(001)-oriented cobalt digermanide surface (Cmce, orthorhombic), terminated by half a layer of Ge over Ge by r2SCAN => mean in-plane tensile surface stress -0.3 N/m
(101)-oriented UTeS surface (Pnma, orthorhombic), terminated by Te over U by r2SCAN => mean in-plane tensile surface stress 0.6 N/m
WFeB (Pnma), (210) surface, ending in B over W by r2SCAN => mean in-plane tensile surface stress 3.0 N/m
(101̄2)-oriented BaAuAs surface (P6₃/mmc, hexagonal), terminated by AuAs over 2 Ba by r2SCAN+rVV10 => mean in-plane tensile surface stress 0.2 N/m
(201̄)-oriented monoclinic NiCo₂Se₄ surface, terminated by Se over Co by r2SCAN => mean in-plane tensile surface stress 1.3 N/m
(112̄0)-oriented Ca₄CoO₆ surface (R3̄c, rhombohedral), terminated by 2 Ca over 2 O by r2SCAN+U => mean in-plane tensile surface stress 0.3 N/m
Ti2CoPd (P4/mmm), (100) surface, ending in half a plane of Ti over CoPd by r2SCAN => mean in-plane tensile surface stress 1.3 N/m
(101)-oriented V₃Zn₂ surface (I4/mmm, tetragonal), terminated by Zn over V by r2SCAN => mean in-plane tensile surface stress 0.7 N/m
(100)-oriented UFeSi surface (Pnma, orthorhombic), terminated by Si over Fe by r2SCAN => mean in-plane tensile surface stress 1.1 N/m
(103)-oriented uranium oxyselenide surface (P4/nmm, tetragonal), terminated by Se over U by r2SCAN => mean in-plane tensile surface stress 1.2 N/m
(110)-oriented perovskite-type LuRh₃B surface, terminated by half a layer of Rh over LuRhB by r2SCAN => mean in-plane tensile surface stress 2.0 N/m
(111)-oriented TiCuGa₂ surface (P4/mmm, tetragonal), terminated by TiCuGa₂ over TiCuGa₂ by r2SCAN => mean in-plane tensile surface stress 2.1 N/m
D022 VPt3 (I4/mmm), (112) surface, ending in VPt3 over VPt3 by r2SCAN => mean in-plane tensile surface stress 2.9 N/m
(101̄0)-oriented Zr₅Pb₃Se surface (P6₃/mcm, hexagonal), terminated by Pb over Zr by r2SCAN => mean in-plane tensile surface stress 2.7 N/m
TlCu4S3 (P4/mmm), (001) surface, ending in half a plane of Tl over S by r2SCAN => mean in-plane tensile surface stress 0.2 N/m
(101̄0)-oriented WCoP₂ surface (P6₃/mmc, hexagonal), terminated by P over WCo by r2SCAN => mean in-plane tensile surface stress 0.3 N/m
(101)-oriented ZnCoPdO₄ surface (Imma, orthorhombic), terminated by half a layer of Co over Zn by r2SCAN => mean in-plane tensile surface stress -1.7 N/m
(110)-oriented Ti₅Si₂P₂ surface (Cmce, orthorhombic), terminated by half a layer of Ti over Ti and Si by r2SCAN => mean in-plane tensile surface stress 2.9 N/m
(110)-oriented LuNi₄Cd surface (F4̄3m, cubic), terminated by half a layer of Ni over LuNi₂Cd by r2SCAN => mean in-plane tensile surface stress 1.7 N/m
(010)-oriented Ba₃Cd₂As₄ surface (C2/m, monoclinic), terminated by Ba₃Cd₂As₄ over Ba₃Cd₂As₄ by r2SCAN+rVV10 => mean in-plane tensile surface stress 0.4 N/m
(001)-oriented Hf₄CuP surface (P4/mcc, tetragonal), terminated by half a layer of CuP over 4 Hf by r2SCAN => mean in-plane tensile surface stress 1.5 N/m
(103)-oriented Li₂LaTa₂O₇ surface (I4/mmm, tetragonal), terminated by half a layer of O over O and Li by r2SCAN => mean in-plane tensile surface stress 0.5 N/m
(101̄0)-oriented Nb₁₀Si₆C surface (P3̄1m, trigonal), terminated by 2 Si over 2 Nb by r2SCAN => mean in-plane tensile surface stress 4.3 N/m
(103)-oriented ThCr₂Ge₂ surface (I4/mmm, tetragonal), terminated by Cr over Ge by r2SCAN => mean in-plane tensile surface stress 1.1 N/m